metal-ferroelectric-metal stack of (001)-oriented Pca2_1 Hf₀.₅Zr₀.₅O₂ and Si-terminated CoSi₂(001) at zero bias, 8 cation planes thick, ordered alloy, fluorite-type CoSi2 strained to fit the film, abrupt single-domain model, polarization counted from cubic fluorite, with 1/2 F added for each outermost cation at its top interface, polarized toward the top interface by RPBE on r²SCAN+rVV10 geometries (remark: not checked against measurements; the electrode is strained by up to 5.1%; includes any change in the interface's reconstruction) -> energy change from the stoichiometric interface (relative to F2 at 0 K, uncorrected) -2.84 eV per F added